Computed values

DFT (PBEsol) run on Ga₆NiCa in P4/mmm finished: calculated band gap = 0.00 eV